DFT results

clean (100)-oriented TiN surface, surface Ti atom (bonded to 5 N, and to C of the adsorbate; 0.1 Å below the adsorbate-free surface's top heavy atom) beside the adsorbed product of the step W(CO)6 → W(CO)5* + CO*, adsorbate coverage of 0.86 per nm²
functional: RPBE ΔSCF on r2SCAN+rVV10 geometries
remark: its lab check passed, but had no case like this; the program warned about the relaxation's electronic state; its calibration, in a metal, may not carry over; the product may have lower forms
Ti 2p3/2 BE (vs. EF, one-point calibration to experiment): 454.66 eV